With transition-state theory on r²SCAN+rVV10, we obtain for HfI4 adsorbed on a full inhibitor layer of acetylacetone (enol) (bound by Hacac → C5H7O2* + ½ H2; 2.7 per nm²), less one molecule per cell, on bare W(110) (1.48 nm² cell, gas at 10 Pa) (remark: not checked against measurements; with estimated vibrations) a log₁₀ of the equilibrium fractional surface coverage of the undissociated molecule at 250 °C, reactions excluded of 0.0.
With transition-state theory on optB88-vdW//r²SCAN+rVV10, we obtain for tetraisopropoxohafnium adsorbed on a full inhibitor layer of (dimethylamino)trimethylsilane (bound by SiMe3(NMe2) → SiC5H14N* + ½ H2; 1.9 per nm²) on clean ruthenium (0001) surface (1.57 nm² surface unit cell, gas-phase pressure of 10 Pa) (remark: not checked against measurements; with estimated vibrations) a log₁₀ of the equilibrium fractional surface coverage of the undissociated molecule at 250 °C, reactions excluded of -9.5.
Calculations on tetrakis(dimethylamido)hafnium adsorbed on a full inhibitor layer of acetic acid (bound by AcOH + OH* → C2H3O2* + H2O; 3.4 per nm²) on a-SiO2 (4.1 OH/nm²) (1.45 nm² surface unit cell, gas-phase pressure of 10 Pa) with transition-state theory on optB88-vdW//r²SCAN+rVV10 (remark: not checked against measurements; one patch of a glass that a learned potential made; the slab has a lower form; with estimated vibrations) yield a log₁₀ of the equilibrium fractional surface coverage of the undissociated molecule at 250 °C, reactions excluded of -7.1.
Calculations on butanal adsorbed on amorphous Al2O3 with 7.2 OH per nm² (1.11 nm² cell, gas at 10 Pa) with transition-state theory on rev-vdW-DF2//r²SCAN+rVV10 (remark: not checked against measurements; includes a surface proton's move; one patch of a glass that a learned potential made; the slab has a lower form) yield a log₁₀ of the equilibrium fractional surface coverage of the undissociated molecule at 250 °C, reactions excluded of -4.8.
With transition-state theory on rev-vdW-DF2//r²SCAN+rVV10, we obtain for H2 adsorbed on a full inhibitor layer of ethanol (bound by EtOH → C2H5O* + ½ H2; 4.7 per nm²) on clean copper (111) surface (1.48 nm² surface unit cell, gas-phase pressure of 10 Pa) (remark: r2SCAN+rVV10 missed its lab check on layers' densities and losses) a log₁₀ of the equilibrium fractional surface coverage of the undissociated molecule at 250 °C, reactions excluded of -7.2.
Calculations on H2 adsorbed on β-Si3N4(0001) with 6.0 OH and 6.0 NH per nm², carrying the product of O-H* + MoO2Br2 → O-MoO2Br* + HBr (1.50 nm² cell, gas at 10 Pa) with transition-state theory on ωB97M-V//r²SCAN+rVV10 (remark: not checked against measurements; the reference surface relaxed to a lower form; the slab has a lower form) yield a log₁₀ of the equilibrium fractional surface coverage of the undissociated molecule at 250 °C, reactions excluded of -7.8.
With transition-state theory on HSE06-D3(BJ)//r²SCAN+rVV10, we obtain for bis(ethylcyclopentadienyl)ruthenium adsorbed on a full inhibitor layer of butylphosphonic acid (bound by BuPO3H2 + OH* → PC4H10O3* + H2O; 5.6 per nm²) on Cu2O(100) with bridging OH at an areal density of 5.6/nm², standing in for copper's native oxide (1.43 nm² surface unit cell, gas-phase pressure of 10 Pa) (remark: not checked against measurements; crowded by its periodic images; with estimated vibrations) a log₁₀ of the equilibrium fractional surface coverage of the undissociated molecule at 250 °C, reactions excluded of -10.2.
Calculations on (benzene)(1,3-cyclohexadiene)ruthenium adsorbed on a full inhibitor layer of butanethiol (bound by BuSH → C4H9S* + ½ H2; 5.6 per nm²) on pristine TiN(100) (1.78 nm² surface unit cell, gas-phase pressure of 10 Pa) with transition-state theory on optB88-vdW//r²SCAN+rVV10 (remark: not checked against measurements; its electronic state is in doubt; the reference layer relaxed to a lower form; with estimated vibrations) yield a log₁₀ of the equilibrium fractional surface coverage of the undissociated molecule at 250 °C, reactions excluded of -9.0.
With transition-state theory on HSE06-D3(BJ)//r²SCAN+rVV10, we obtain for tetrakis(ethylmethylamido)hafnium adsorbed on a full inhibitor layer of acetic acid (bound by AcOH + OH* → C2H3O2* + H2O; 6.7 per nm²), less one molecule per cell, on a-HfO2 (6.7 OH/nm²) (1.19 nm² surface unit cell, gas-phase pressure of 10 Pa) (remark: not checked against measurements; crowded by its periodic images; one patch of a glass that a learned potential made; with estimated vibrations) a log₁₀ of the equilibrium fractional surface coverage of the undissociated molecule at 250 °C, reactions excluded of -11.8.
With transition-state theory on rev-vdW-DF2//r²SCAN+rVV10, we obtain for HfCl4 adsorbed on a full inhibitor layer of aniline (bound by aniline → aniline*; 1.8 per nm²), less one molecule per cell, on clean platinum (111) surface (1.67 nm² surface unit cell, gas-phase pressure of 10 Pa) (remark: not checked against measurements; with estimated vibrations) a log₁₀ of the equilibrium fractional surface coverage of the undissociated molecule at 250 °C, reactions excluded of 0.0.
With transition-state theory on r²SCAN+rVV10, we obtain for MoCl5 adsorbed on a full inhibitor layer of acetic acid (bound by AcOH → C2H3O* + O* + ½ H2; 3.9 per nm²) on clean molybdenum (110) surface (1.54 nm² surface unit cell, gas-phase pressure of 10 Pa) (remark: not checked against measurements; with estimated vibrations) a log₁₀ of the equilibrium fractional surface coverage of the undissociated molecule at 400 °C, reactions excluded of 0.0.
With transition-state theory on rev-vdW-DF2//r²SCAN+rVV10, we obtain for dicarbonyl(methylcyclopentadienyl)(nitrosyl)molybdenum adsorbed on a-TiO2 (4.1 OH/nm²) (1.46 nm² surface unit cell, gas-phase pressure of 10 Pa) (remark: not checked against measurements; one patch of a glass that a learned potential made) a log₁₀ of the equilibrium fractional surface coverage of the undissociated molecule at 250 °C, reactions excluded of -7.4.
With transition-state theory on HSE06-D3(BJ)//r²SCAN+rVV10, we obtain for MoCl5 adsorbed on a full inhibitor layer of bis(dimethylamino)dimethylsilane (bound by SiMe2(NMe2)2 + 2 H* → SiC4H13N* + C2H7N; 2.0 per nm²) on OH-terminated a-WO3 (4.1 OH/nm²) as a model for tungsten native oxide (1.46 nm² surface unit cell, gas-phase pressure of 10 Pa) (remark: not checked against measurements; one patch of a glass that a learned potential made; other bonds change too; with estimated vibrations) a log₁₀ of the equilibrium fractional surface coverage of the undissociated molecule at 400 °C, reactions excluded of -7.4.
Calculations on SiH2Cl2 adsorbed on Ge(100)-(2×1), with one H on each dimer atom (1.28 nm² cell, gas at 10 Pa) with transition-state theory on rev-vdW-DF2//r²SCAN+rVV10 (remark: not checked against measurements) yield a log₁₀ of the equilibrium fractional surface coverage of the undissociated molecule at 250 °C, reactions excluded of -9.9.
With transition-state theory on optB88-vdW//r²SCAN+rVV10, we obtain for tricarbonyl(trimethylenemethane)ruthenium adsorbed on a full inhibitor layer of trimethoxy(propyl)silane (bound by Si(nPr)(OMe)3 + H* → SiC5H13O2* + CH4O; 1.6 per nm²) on a-Ta2O5 (4.7 OH/nm²) (1.27 nm² surface unit cell, gas-phase pressure of 10 Pa) (remark: not checked against measurements; one patch of a glass that a learned potential made; the slab has a lower form; with estimated vibrations) a log₁₀ of the equilibrium fractional surface coverage of the undissociated molecule at 250 °C, reactions excluded of -5.9.